First-principles data

Crystal, Case, Theory, Remark, Result
amorphous In-Ga-Zn-O (In:Ga:Zn = 2:3:1), "O atom (bonded to 1 In, 1 Ga and 2 Zn; 2.95 Å from the defect) at interstitial H (charge +1; as a hydroxyl; nearest metals Ga at 2.5 Å, Zn at 2.6 Å, Zn at 2.8 Å, In at 2.9 Å and In at 2.9 Å)", HSE06 on r2SCAN geometries, such values missed their lab check; a learned potential made the glass, quadrupole coupling C_Q of ¹⁷O -2.21 MHz
In-Ga-O in the amorphous phase (In:Ga at. ratio 2:1), "O atom (bonded to 3 In and 1 Ga; 3.58 Å from the defect) at an O vacancy (charge +2; the missing O was bonded to 2 In and 2 Ga; nearest metals In at 1.8 Å, Ga at 2.1 Å, In at 2.2 Å, Ga at 2.6 Å and Ga at 3.4 Å)", HSE06 on r2SCAN geometries, such values missed their lab check; a learned potential made the glass; includes a lasting rearrangement of the glass, quadrupole coupling C_Q of ¹⁷O -1.80 MHz
amorphous In-Ga-Zn-O (In:Ga:Zn = 3:2:1), "O atom (bonded to 2 In and 1 Ga; 3.35 Å from the defect) at an O vacancy holding one H (charge +1; as H on metal; the missing O was bonded to 1 In and 2 Ga; nearest metals Ga at 1.7 Å, Ga at 2.1 Å, In at 2.5 Å, Ga at 3.0 Å and Zn at 3.6 Å)", HSE06 on r2SCAN geometries, such values missed their lab check; a learned potential made the glass, quadrupole coupling C_Q of ¹⁷O 5.98 MHz
Ga-Zn-O in the amorphous phase (Ga:Zn at. ratio 5:1), "O atom (bonded to 2 Ga and 2 Zn; 3.53 Å from the defect) at interstitial H (charge -1; as a hydroxyl; nearest metals Zn at 2.5 Å, Ga at 2.5 Å, Ga at 2.6 Å, Ga at 2.6 Å and Ga at 2.8 Å)", r²SCAN, such values missed their lab check; a learned potential made the glass; metals trap two of the electrons, quadrupole coupling C_Q of ¹⁷O 1.91 MHz; field-gradient asymmetry η 0.43
In-Zn-O in the amorphous phase (In:Zn at. ratio 2:1), "O atom (bonded to 3 In and 1 Zn; 3.63 Å from the defect) at an O vacancy (charge 0; the missing O was bonded to 1 In and 2 Zn; nearest metals Zn at 1.7 Å, In at 1.8 Å, Zn at 2.4 Å, In at 3.5 Å and In at 3.5 Å)", LAK on r2SCAN geometries, such values missed their lab check; a learned potential made the glass; includes a lasting rearrangement of the glass, quadrupole coupling C_Q of ¹⁷O 1.46 MHz
amorphous In-Ga oxide (In:Ga = 1:5), "O atom (bonded to 1 In and 2 Ga; 2.64 Å from the defect) at an O vacancy with one H 2.8 Å away (charge -1; as H on metal; the missing O was bonded to 3 Ga; the metals nearest to the vacant site are Ga at 1.5 Å, Ga at 1.7 Å, Ga at 2.2 Å, Ga at 3.2 Å and Ga at 3.3 Å)", LAK on r2SCAN geometries, "such values missed their lab check; a learned potential made the glass; metals trap two of the electrons, and in HSE06 such forms are almost never as stable as charge +1", quadrupole coupling C_Q of ¹⁷O 4.23 MHz
Ga-Zn-O in the amorphous phase (Ga:Zn at. ratio 2:1), "O atom (bonded to 2 Ga and 1 Zn; 3.99 Å from the defect) at interstitial H (charge -1; as H on metal; nearest metals Ga at 1.6 Å, Zn at 1.9 Å, Ga at 3.0 Å, Ga at 3.3 Å and Ga at 3.6 Å)", r²SCAN, such values missed their lab check; a learned potential made the glass; usually not the lowest form at this charge; includes a lasting rearrangement of the glass, quadrupole coupling C_Q of ¹⁷O 5.48 MHz; field-gradient asymmetry η 0.48
amorphous Ga-Zn oxide (Ga:Zn = 1:1), "O atom (bonded to 3 Ga and 1 Zn; 3.01 Å from the defect) at interstitial H (charge +1; as a hydroxyl; nearest metals Ga at 2.4 Å, Zn at 2.7 Å, Ga at 2.8 Å, Zn at 2.8 Å and Ga at 3.4 Å)", LAK on r2SCAN geometries, such values missed their lab check; a learned potential made the glass, quadrupole coupling C_Q of ¹⁷O -3.54 MHz
In-Ga-O in the amorphous phase (In:Ga at. ratio 1:2), "O atom (bonded to 2 In and 1 Ga; 3.63 Å from the defect) at interstitial H (charge -1; as H on metal; nearest metals Ga at 1.6 Å, In at 1.9 Å, Ga at 2.9 Å, Ga at 3.3 Å and In at 3.6 Å)", LAK on r2SCAN geometries, such values missed their lab check; a learned potential made the glass; usually not the lowest form at this charge, quadrupole coupling C_Q of ¹⁷O 4.87 MHz
In-Ga-O in the amorphous phase (In:Ga at. ratio 1:1), "O atom (bonded to 3 In; 3.34 Å from the defect) at an O vacancy holding one H (charge -1; as H on metal; the missing O was bonded to 2 In and 1 Ga; nearest metals Ga at 1.9 Å, In at 2.3 Å, In at 2.5 Å, In at 3.6 Å and Ga at 3.7 Å)", LAK on r2SCAN geometries, "such values missed their lab check; a learned potential made the glass; it may ionize in a larger cell; metals trap two of the electrons, and in HSE06 such forms are almost never as stable as charge +1", quadrupole coupling C_Q of ¹⁷O 5.34 MHz
In-Zn-O in the amorphous phase (In:Zn at. ratio 1:3), "O atom (bonded to 1 In and 2 Zn; to 2 In and 1 Zn without the defect; 3.67 Å from the defect) at interstitial H (charge -1; as a hydroxyl; nearest metals In at 2.5 Å, Zn at 2.5 Å, Zn at 2.6 Å, Zn at 2.6 Å and Zn at 2.7 Å)", LAK on r2SCAN geometries, "such values missed their lab check; a learned potential made the glass; it may ionize in a larger cell; metals trap two of the electrons, and in HSE06 such forms are almost never as stable as charge +1; includes a lasting rearrangement of the glass", quadrupole coupling C_Q of ¹⁷O -4.64 MHz
Ga-Zn-O in the amorphous phase (Ga:Zn at. ratio 1:2), "O atom (bonded to 1 Ga and 2 Zn at 1.84 to 1.94 Å) (the lower in coupling of 2 such), defect-free, melt-quenched sample 5", LAK on r2SCAN geometries, such values missed their lab check; a learned potential made the glass, quadrupole coupling C_Q of ¹⁷O 4.90 MHz